Calculated properties

## near-interface Si dangling bond with three O neighbours in SiO<sub>2</sub>/Si(001) (model 2), 2.6 Å into the amorphous SiO2 from interface 1, total charge 0, reaction: among the atoms of Si• + HCl, a step that breaks H-Cl and Si-H and forms Si-H and Si-Cl
hybrid DFT (HSE06) results
remark: one path at one site in one model; a more direct path may be much lower; the dangling bond's spin starts on another atom; not checked against measurements
transition-state energy relative to the isolated neutral dangling bond and gas-phase HCl: 0.89 eV

## a Ga dangling bond (backed by three N) near the interface of SiO2 on the polar faces of GaN, 0.7 Å into the GaN from interface 1, the Ga face, (0001), of GaN against SiO2, total charge 0, reaction: among the atoms of Ga• + HCl, a step that breaks O-H and forms Ga-Cl
LC-ωPBE results
remark: one path at one site in one model; a more direct path may be much lower; an end point may not be fully relaxed; no saddle lies above both ends; not checked against measurements
transition-state energy relative to the isolated neutral dangling bond and gas-phase HCl: 0.76 eV